[PBEsol] rhombohedral Ge2Si3C5 (R3m, #160), neutral Si vacancy (site 1 of 3), 40-atom cell (remark: doubtful): net spin moment of the cell = 0.250 μB, largest spin moment on one atom = 0.092 μB
[r2SCAN] tetragonal Sr2GaTaO6 (strontium gallium tantalate) (P4/mcc, #124) (remark: doubtful: it includes the strain energy of another functional's geometry): formation energy = -3.0 eV per atom
[WC] cubic Li2AgIn (F-43m, #216), (110) surface plane, 11.5 Å film (remark: doubtful: it includes the strain energy of another functional's geometry): surface energy = 0.9 J/m²
[r2SCAN] hexagonal hafnium diboride, Sc atom occupying a Hf lattice site, 1 in 8: substitution energy = 0.2 eV
[non-SCC DFTB (tight binding)] monoclinic CSi2N4 (P21/m, #11): volume = 9 Å³ per atom
[PBE] trigonal NbMoCN (P3m1, #156), O atom occupying a C lattice site, 11.1% O: density of states within about 0.4 eV of the Fermi level = 0.366 states/eV per atom
[PBEsol] hexagonal TaPbS2 (P63/mmc, #194), (11-20) surface plane, 5.1 Å film: work function = 4.2 eV
[MACE-MPA-0 (machine-learned potential)] rhombohedral Au2In3Sb (R3m, #160), Cd atom occupying an Au lattice site (next to 5 In and 3 Sb), 1 in 8: substitution energy = 0.7 eV
[PBEsol] rhombohedral MgPb (R-3m, #166), (11-20) surface plane, 3.6 Å film: work function = 4.1 eV
[PBEsol] cubic Ba4S3O (Pm-3m, #221) (remark: doubtful: the cell and its end members may not have kept one structure): energy of mixing from BaO and BaS in the Fm-3m structure = 138.9 meV/atom
[PBEsol] hcp elemental cadmium: lattice constant a = 2.933 Å, lattice constant c = 5.721 Å, density = 8.757 g/cm³, mean distance to the nearest neighbour = 2.933 Å, shortest distance between two atoms = 2.933 Å [experiment: a = 2.979, c = 5.619 Å (hexagonal), density 8.65 g/cm³ (hexagonal, 298 K)]
[r2SCAN] HAl5O8 (P63mc), Ge substituting for Al (site 1 of 3), 1 in 10: net spin moment of the cell = 0.938 μB, largest spin moment on one atom = 0.176 μB
[r2SCAN] ε-elemental iron, (0001) surface plane, 9.6 Å film (remark: doubtful): density of states within about 0.2 eV of the Fermi level = 1.574 states/eV per atom
[PBEsol] monoclinic HfTiSi2 (P21/m, #11), (010) surface plane, 5.6 Å film: density of states within about 0.2 eV of the Fermi level = 0.522 states/eV per atom
[PBE] SiO2 (silicon(IV) oxide), film, in (0001) orientation,, about 7 Å thick, with S for the outermost O: electron affinity = 4.3 eV
[PBEsol] GeSi4 (R3m), neutral Si-on-Ge antisite (site 2 of 2), 40-atom cell: mean outward shift of the defect site's first shell of neighbours = -0.035 Å, largest shift of a host atom = 0.042 Å